compound	space group	case	method	remark	result
AsIn3P2	Pmn21	-	HSE	-	calculated lowest direct band-gap energy E_dir 0.927 eV
BaCuZn2	R-3m	-	r²SCAN	-	density of states within about 0.2 eV of the Fermi energy 0.617 states/eV per atom; average Fermi velocity 5.293 10⁵ m/s; Drude plasma energy ħω_p averaged over directions 5.146 eV; intraband plasma frequency ω_p (E ∥ ab) 5.948 eV; ħω_p,c 2.947 eV; (ρλ)_avg over directions 13.02 10⁻¹⁶ Ω m²
SnTaZr2	Cmcm	-	HSE	-	calculated bandgap energy 0.00 eV
CuGeZr2	P4/mmm	on the lattice of Ti2CuGe	HSEsol	doubtful	average Fermi velocity 4.719 10⁵ m/s